Calculated properties

r2SCAN+rVV10 gives Y4Sb3S [R-3m] a ΔHf of -1.60 eV atom⁻¹.
PBEsol predicts that NbZrN [P4/nmm] has a ΔHf of -1.24 eV atom⁻¹.
PBEsol gives BiAuCa [F-43m] a ΔHf of -0.74 eV atom⁻¹.
r2SCAN predicts that Ta3NbW [C2/m] has a ΔHf of -0.04 eV atom⁻¹.